free-standing (101) slab of tetragonal (P42/nmc) ZrO$_2$ with 5 cation layers, indexed with a = 3.6 Å, b = 3.6 Å, c = 5.2 Å, (1×2) surface cell, unpassivated by r2SCAN+rVV10 (remark: not checked against measurements) → in-plane surface stress τ in the direction of the 7.19 Å cell vector (positive in tension) 3.27 N/m, in-plane surface stress normal to the 7.19 Å lattice vector (positive = tensile) 4.64 N/m, absolute off-diagonal component of the surface stress tensor, with one axis along the 7.19 Å cell edge 0.01 N/m